Q: What does DD-PBE0 on r2SCAN+rVV10 geometries give for a perovskite cell of 8 BaZrO3 units with co-substitution of 1 Zr by Nb and 1 O by N (most stable of the configurations tested, unstressed, P4 space group) (remark: not checked against measurements)?
A: The computed band gap is 4.10 eV.

Task: estimate the r2SCAN with semicore states result for an O atom (bonded to 4 In at 2.07 to 2.30 Å) (the lower in coupling of 2 such) in amorphous In2O3 (defect-free, quenched sample 5) (remark: such values missed their lab check; a learned potential made the glass).
Answer: ¹⁷O quadrupolar coupling constant C_Q -3.05 MHz

Task: estimate the BEEF-vdW + harmonic transition-state theory on rescaled rev-vdW-DF2 geometries and vibrations result for inward migration of atomic fluorine at the (111) surface of iridium (the most weakly bound atom of an adsorbed layer of 5.2 F atoms/nm² (3 per cell), with the others left on the surface, from its most stable site on the surface to that 2.15 to 4.3 Å deep) (remark: not checked against measurements; metastable, as a structure with another adatom moved lies lower; rough, as the saddle is mainly a motion of other atoms; the saddle leads to a state with a displaced host atom; the saddle leads to a state with another adatom moved).
Answer: lg(k/s⁻¹) at 200 °C -56.2, lg(k/s⁻¹) at 300 °C -44.3 and lg(k/s⁻¹) at 400 °C -35.8

Q: What does DD-PBE0 on HSE06 geometries give for interstitial W in zinc-blende GaAs (F-43m) (charge +1, spin 1/2, about C3v symmetry, nucleus: Ga with 4 As at 2.44 to 2.48 Å, 4.68 Å from the atom with the most spin, mean of 6 alike) (remark: the isotropic part lacks core polarization)?
A: The ⁶⁹Ga isotropic hyperfine coupling is -11.6 MHz and the ⁶⁹Ga anisotropic hyperfine parameter b (A∥ = a + 2b) is -0.46 MHz.

Task: estimate the HSE06 on r2SCAN+rVV10 geometries result for wurtzite AlN co-doped with Li (12.5% of cation sites) and Hf (25% of cation sites) (stress-free, single Al30Hf12Li6N48 special quasirandom structure, lowest-barrier path found without constraints for polarization reversal in 48 formula units).
Answer: computed band gap (at the transition state) 2.73 eV

Task: estimate the rev-vdW-DF2 result for a vdW heterojunction of 1L CdCl2 on 1L HfSe2 with antiparallel AbC-AcB stacking order (stacking listed bottom to top, anions in uppercase, layers strained to a common in-plane lattice constant) (remark: not checked against measurements).
Answer: absolute VBM position (referenced to the vacuum above) -5.693 eV and E_CBM w.r.t. the vacuum above the top surface -5.089 eV

Q: What does HSE06 hybrid DFT give for Mg on Ga's site next to Zn on Ga's site in zinc-blende GaP (F-43m) (charge -1, spin 1/2, about Cs symmetry, nucleus: P with 3 Ga at 2.33 to 2.35 Å and 1 Mg at 2.48 Å, 4.05 Å from the atom with the most spin) (remark: probably depends on the cell's size)?
A: The ∫(ρ↑ − ρ↓) dV over the atom's Voronoi cell is 0.052 electrons, the s-orbital spin population in the atom's PAW sphere is 0.002 electrons and the net p-electron spin within the atom's projector augmented-wave sphere is 0.033 electrons.

Q: What does PBEsol on r2SCAN geometries give for vacancy-mediated migration of germanium in hexagonal VN (P-6m2) (substituting for N, as a complex with a vacant N site) (remark: the same calculation in r2SCAN missed its lab check; a structure wasn't relaxed in its final electronic state)?
A: The Q at fixed vacancy concentration is 3.16 eV.

Q: What does HSE06 hybrid DFT give for interstitial O in amorphous Ga-Zn oxide (Ga:Zn = 1:1) (at a site where it rests at charge 0 as a peroxide ion, with O bonded to Ga at 1.92 Å, Ga at 1.93 Å, and O bonded to Zn at 2.04 Å, Zn at 2.13 Å) (remark: a learned potential made the glass; not checked against measurements, and a related check on crystals missed; a single hole may be bound too weakly; one site in one model; may include the glass's own relaxation; includes a lasting rearrangement of the glass; a lower form of another sort isn't counted)?
A: The Ec − ε(-/2-) is 2.08 eV and the ε(-/2-) − Ev is 0.75 eV.

Q: What does rev-vdW-DF2 give for an ordered monolayer of the amine C18H39N (R-NH2 → RNH2*, R = octadecyl) on adsorbate-free Al(111) surface (4.84 molecules/nm², 1 per cell) (remark: not checked against measurements)?
A: The bare-surface work function Φ0 is 4.32 eV.

Task: estimate the r2SCAN+rVV10 result for monoclinic (P21/c) Hf0.5Zr0.5O2 with Al on 9.38% of the cation sites and V on 9.38% of the cation sites (stress-free, one quasi-random Hf13Zr13Al3V3O64 cell).
Answer: direction-averaged clamped-strain static permittivity 20.6, ε_min^S (static, smallest principal value) 16.1, ε2^S (static, ε1^S ≤ ε2^S ≤ ε3^S, principal values) 21.9 and maximum principal static dielectric constant, strain-clamped 23.9

Task: estimate the HSE06 hybrid DFT result for a near-interface H-decorated C_Si defect in the polar-face SiO2/4H-SiC stack (distance from interface 2 3.8 Å, within 4H-SiC, (000-1) C-face in contact with SiO2) (remark: one site in one model; the passivant doesn't stay bonded at the defect; this method missed its lab check).
Answer: +1/0 trap level above the valence band edge of 4H-SiC 1.43 eV and 0/-1 trap level above the valence band edge of 4H-SiC 2.70 eV

Q: What does HSE06-D3(BJ)//r2SCAN+rVV10 give for the reaction O-H* + (O)2Ta(NMe2)3* → (O)3Ta(NMe2)2* + HNMe2 (later ligand exchange; following O-H* + Ta(NMe2)5 → O-Ta(NMe2)4* + HNMe2 and then O-H* + O-Ta(NMe2)4* → (O)2Ta(NMe2)3* + HNMe2; the grafted Ta is bonded to two O of the surface) on non-crystalline SiO2 bearing 4.1 surface OH groups per nm² (in-plane supercell area of 1.45 nm²) (remark: r2SCAN+rVV10 missed its lab check on barriers; a higher saddle may lie on the way; one patch of a glass that a learned potential made)?
A: The activation energy is 0.65 eV, the Ea,rev (from adsorbed products) is 0.81 eV and the overall barrier Eb (biggest climb from any state to a downstream state, up to and including desorption) is 0.69 eV.

Q: What does HSE06 hybrid DFT give for nitrogen on the oxygen site paired with nitrogen on the oxygen site in monoclinic ZrO2 (P2_1/c) (charge +2, spin 1, on the O site with 3 Zr at a mean 2.09 Å and the O site with 3 Zr at a mean 2.09 Å, about C1 symmetry, nucleus: Zr with 6 O at 2.08 to 2.26 Å and 1 N at 2.29 Å, 3.04 Å from the atom with the most spin) (remark: the ground state is unsure; the isotropic part lacks core polarization)?
A: The ⁹¹Zr anisotropic hyperfine coupling constant b (A∥ = a + 2b) is -3.26 MHz.

Q: What does RPBE at r2SCAN's lattice give for the hydrogen interstitial paired with the hydrogen interstitial in wurtzite BeO (P6_3mc) (q = 0, C3v)?
A: The hydrogen–hydrogen bond distance in the defect centre is 0.713 angstrom.

Task: estimate the BEEF-vdW + harmonic transition-state theory on rescaled rev-vdW-DF2 geometries and vibrations result for inward diffusion of N at the ferromagnetic Ni(111) surface (2.1 N atoms/nm², from its most stable site up to 2.15 Å deep to that 2.15 to 4.3 Å deep) (remark: the same calculation in rev-vdW-DF2 missed its lab check).
Answer: lg(k/s⁻¹) at 200 °C -7.0, lg(k/s⁻¹) at 300 °C -3.5 and lg(k/s⁻¹) at 400 °C -1.1

Q: What does r2SCAN + one-dimensional multiphonon theory with HSE06 coupling give for P on Ge's site next to P on Ge's site in diamond-cubic Ge (Fd-3m) (net spin 1 μB at charge +1 and 0 μB at charge 0) (remark: the pair isn't bound at some charges; from an extrapolated curve; other routes probably dominate; depends on where the coupling is taken; such values missed their lab check badly, and real capture can be far faster)?
A: The σp (direct multiphonon, 300 K, q = 0) is 5.9e-21 cm².

Q: What does HSE06 hybrid DFT give for strontium on the hafnium site paired with the hydrogen interstitial in orthorhombic HfO2 (Pca2_1) (charge 0, spin 1/2, about C1 symmetry, nucleus: Sr with 7 O at 2.32 to 2.49 Å and 1 H at 2.41 Å, part of the defect, 2.32 Å from the atom with the most spin) (remark: this charge is never the stable one; the electron may be partly the host's own)?
A: The ⁸⁷Sr quadrupolar coupling constant CQ is -71.6 MHz, the η_EFG is 0.26, the ∫(ρ↑ − ρ↓) dV over the atom's Voronoi cell is 0.023 electrons, the s-orbital spin population in the atom's PAW sphere is 0.008 electrons, the net p-electron spin within the atom's projector augmented-wave sphere is 0.013 electrons and the d-orbital spin population in the atom's PAW sphere is 0.015 electrons.

Task: estimate the r2SCAN meta-GGA result for the O atom (of those within 4 Å) whose 1s level changes most at an O vacancy (charge +2) in amorphous InGaO_x (In/Ga = 3/1) (remark: such values missed their lab check; a learned potential made the glass; some sites aren't minima in HSE06; some sites include a lasting rearrangement of the glass).
Answer: 35-site mean of the magnitude of C_Q = eQV_zz/h for O-17 3.69 MHz, lowest absolute value of C_Q(¹⁷O) across 35 sites 1.12 MHz, greatest magnitude of C_Q = e²qQ/h for ¹⁷O among 35 sites 6.10 MHz, standard deviation (1σ) of the magnitude of the ¹⁷O quadrupolar coupling constant C_Q over 35 sites 1.34 MHz, mean absolute ¹⁷O NQCC (C_Q) for the 7 sites with a first coordination shell of 2 In and 1 Ga 4.71 MHz and mean absolute ¹⁷O NQCC (C_Q) for the 6 sites with a first coordination shell of 2 In and 2 Ga 3.28 MHz

Q: What does r2SCAN meta-GGA give for hafnium on the silicon site paired with a vacancy on the nitrogen sublattice in beta-Si3N4 (P6_3/m) (charge +3, on the N site with 3 Si at 1.73 Å, atom: N with 2 Si at 1.72 to 1.73 Å and 1 Hf at 1.98 Å, 2.0 Å from the defect) (remark: the vacancy's electrons may be shared out unevenly)?
A: The ground-state partial charge on nitrogen from Bader analysis is -2.04 e and the Δq_Bader(N) relative to the pristine bulk is 0.27 e.

Q: What does ωB97M-V//ωB97X-D3(BJ) give for gaseous La(NH2)(OEt) (name: amido(ethoxo)lanthanum) (remark: not checked against measurements)?
A: The EA_adiab is 0.63 eV.

Task: estimate the r2SCAN+rVV10//rev-vdW-DF2 result for gaseous Zr2(C8H13O3)2(OiPr)6 in the saturated vapor over solid Zr2(C8H13O3)2(OiPr)6 (C8H13O3 has SMILES CC([O-])=CC(=O)OC(C)(C)C) (molecular crystal, space group P-1, 2 formula units per primitive cell) (remark: the same calculation in rev-vdW-DF2 missed its lab check on differences between like compounds; melting and decomposition are ignored; a very soft mode may overstate the entropy and pressure).
Answer: amount fraction at the temperature at which the equilibrium vapour pressure is 1 Torr 0.43

Q: What does RPBE//rev-vdW-DF2 give for the reaction Mo(N(CH3)2)4* → Mo(N(CH3)2)3* + N(CH3)2* on Si-terminated tetragonal MoSi2(112) precovered with 1.2 N(CH3)2 per nm² (in-plane cell area 1.65 nm²) (remark: the saddle has no imaginary mode on a rigid slab; the barrier may be too low, as DFT didn't follow the whole path)?
A: The activation barrier relative to the adsorbed reactant is 0.00 eV, the ETS − E(separately adsorbed products) is 2.73 eV and the transition-state energy referenced to the vapor-phase reactant is -0.15 eV.

Q: What does B2GP-PLYP-D3(BJ)//ωB97X-D3(BJ) give for the free-molecule process LaCl3(thf) + e⁻ → LaCl2(thf)⁺ + Cl⁻ + e⁻ (thf: tetrahydrofuran) (remark: not checked against measurements)?
A: The 0 K thermochemical limit for the reaction is 7.01 eV.

Q: What does r2SCAN meta-GGA give for an O atom (bonded to 4 Zn; 3.46 Å from the defect) at an O vacancy holding one H (charge -1; as H on metal; the missing O was bonded to 2 In and 1 Zn; nearest metals In at 1.8 Å, In at 1.9 Å, Zn at 2.2 Å, Ga at 3.3 Å and Zn at 3.5 Å) in amorphous InGaZnO4 (cooled at 3 K/ps) (remark: not checked against measurements; a learned potential made the glass; it may ionize in a larger cell; metals trap two of the electrons, and in HSE06 such forms are almost never as stable as charge +1; without the cell's charged background, about 0.2 eV higher per unit of positive charge; with the core hole its sign may differ)?
A: The O 1s binding energy shift without final-state effects, relative to the O average in the defect-free film is -0.22 eV and the initial-state O 1s core-level shift (CLS) from the same atom's binding energy in the pristine structure is 0.15 eV.

Q: What does ωB97M-V//ωB97X-D3(BJ) give for the gas-phase dissociation LaCl2(NEt2)⁻ → LaCl(NEt2) + Cl⁻ (remark: not checked against measurements)?
A: The energy change on dissociation at 0 K is 2.71 eV.

Q: What does LAK on r2SCAN geometries give for a metal with a share of the trapped electrons at an O vacancy (charge 0) in amorphous InZnO_x (In/Zn = 1/2) (remark: such values missed their lab check, which had only other elements; a learned potential made the glass; some sites may ionize in a larger cell; some sites aren't minima in HSE06; some sites include a lasting rearrangement of the glass)?
A: The 5-site mean of the magnitude of C_Q = eQV_zz/h for In-115 bound to 5 O is 152 MHz.

Q: What does r2SCAN meta-GGA give for nickel diffusion via vacancies in orthorhombic Ni2Si (Pnma) (self-diffusion, cell setting with b < a < c)?
A: The defect relaxation volume in the ground state is -4.5 Å^3 and the V_rel (saddle point) is -1.6 Å^3.

Task: estimate the rev-vdW-DF2 result for an ordered monolayer of the amine C8H19N (R-NH2 → RNH2*, R = octyl) on bare CoSi2(111), ending in a Si-Co-Si trilayer (3.28 molecules per nm², 2 per cell) (remark: this kind of calculation missed its lab check).
Answer: height of the monolayer's topmost atom above that of the uncoated surface, excluding hydrogen atoms 8.0 angstrom

Q: What does r2SCAN meta-GGA give for zinc on the tungsten site in monoclinic WO3 (P2_1/c) (remark: this charge state isn't settled)?
A: The nearest-neighbour distance dNN of Zn (neighbour: O), charge -4 is 1.98 angstrom and the displacement of Zn from the lattice site in charge state -4 is 0.06 angstrom.

Task: estimate the r2SCAN meta-GGA result for orthorhombic SnCu3 (Pmmn) (Strukturbericht D0_a, b < c < a setting, shearing along [100] on (010), other stresses held at zero).
Answer: initial shear modulus 62 GPa

Q: What does ωB97M-V/SMD//B3LYP-D4 give for the intermediate in the aqueous cleavage of the Si-O bond of Si(OH)3-OSi(OSiH3)3 (a cluster model of SiO2) by water (helped by H3PO4) (3 further explicit waters, etchant at 1 mol/L, associative path; at this point: adduct)?
A: The bond order (Wiberg) of the Si–O linkage to the departing fragment is 0.60, the charge of the central Si in Knizia's intrinsic atomic orbital scheme is 1.89 e and the intrinsic atomic orbital (IAO) charge of the departing oxygen is -1.02 e.